Compound & Symmetry & Case & Functional & Remark & Result \\
\hline
scission of chemisorbed SiF₃I into adsorbed SiF₂I and adsorbed F on CsCl-type RuSi(110) with Ru/Si termination & - & - & RPBE//rev-vdW-DF2 & only an estimate, as no saddle converged; the reactant is unbound in this method, so this means little & forward barrier Ea,fwd, referenced to the adsorbed reactant 1.52 eV \\
WF₆ adsorbate on a hydroxylated monoclinic HfO₂(-111) surface with terminal and bridging OH coverages of 2.3 and 2.3 per nm², respectively & - & 0.76 intact molecules per nm² & r2SCAN+rVV10 & - & shortest F(adsorbate)-Hf(surface) bond length 2.09 Å; shortest W(adsorbate)-O(surface) bond length 1.95 Å; shortest hydrogen bond donated by surface O-H groups, H···F distance 2.15 Å; largest W-F bond length change upon adsorption 0.315 Å \\
ditantalum nitride & P-31m, no. 162 & Cl diffusing interstitially, Cl on the N site with that atom kicked out in the ground state, along the fastest diffusion direction, in the (001) plane & RPBE + harmonic transition-state theory on rescaled r2SCAN geometries and vibrations & not checked against measurements; the lowest interstitial has a host atom off its site, which may take a high barrier to reach; the small cell strains the saddle, raising its energy; most of the impurity would be trapped at vacancies, so a measured diffusivity would be lower; reaching this path from the most stable site may cost more & log10 of the diffusion coefficient in m²/s at 100 °C -14.3; log10 of the diffusion coefficient in m²/s at 400 °C -11.0; log10 of the diffusion coefficient in m²/s at 800 °C -9.5; apparent activation energy of the diffusion coefficient at 400 °C 0.55 eV; log₁₀[D₀/(m² s⁻¹)] at 400 °C -6.9 \\
gaseous GaH(NMe3) & - & name: hydrido(trimethylamine)gallium & CCSD(T)//ωB97X-D3(BJ) & not checked against measurements & vertical ionisation energy (VIE) 7.11 eV; adiabatic ionisation potential (AIP) 6.70 eV \\
the reaction CH3C(CH)O* → CH3C(C)O* + H* on Ru(10-15) & - & - & harmonic transition-state theory on optB88-vdW//rev-vdW-DF2 & the same calculation in rev-vdW-DF2 missed its lab check on barriers & 200 °C forward rate constant, log10(k/s⁻¹) 12.8; 300 °C forward rate constant, log10(k/s⁻¹) 12.8; 400 °C forward rate constant, log10(k/s⁻¹) 12.9; log10 of the reverse rate coefficient in s⁻¹ per surface site at 300 °C, for unit coverages of the reacting species 5.2 \\
one H₂S molecule on freestanding O-doped porous graphene (pore of one missing six-atom ring, 6 substitutional O atoms at the rim) & - & - & HSE06-D3(BJ) on r2SCAN+rVV10 geometries & r2SCAN+rVV10 missed its lab check on the few such cases measured & Ead at the equilibrium physisorption distance (negative means bound) -0.268 eV \\
α-cristobalite SiO2(101) with 4.9 single silanols per nm² & - & surface O atom (bonded to H and Si, and to Al of the adsorbate; donating an H bond to O; 0.2 Å below the adsorbate-free surface's top heavy atom) beside the adsorbed product of the step O-AlMe2* + O3 → O-AlMe(CH2-OOOH)* (earlier: AlMe3 monomer binds at O-H and loses Me as CH4), coverage 0.61 per nm² & r2SCAN ΔSCF on r2SCAN+rVV10 geometries & its lab check passed, but had no case like this; the product may have lower forms & O 1s XPS binding energy referred to the vacuum level of the surface before adsorption and calibrated to a single measured peak 539.82 eV; EB(O 1s) − EB(substrate O 1s) 1.85 eV; O 1s BE shift from the substrate line (initial-state part only) 1.64 eV; screening component of the substrate-referenced oxygen 1s binding-energy shift 0.21 eV \\
pristine (-111) facet of m-ZrO₂ & - & Cl atom (in ClH2Si; bonded to Si, and to Zr of the surface) of reacted SiH2Cl2 (split into ClH2Si (on O and Zr) and Cl (on Zr)), coverage 0.75 × 10¹⁴ cm⁻² & r2SCAN ΔSCF on r2SCAN+rVV10 geometries & its lab check passed, but had no case like this; other products may be lower & Cl 2p3/2 XPS binding energy referred to the vacuum level of the surface before adsorption and calibrated to a single measured peak 205.18 eV \\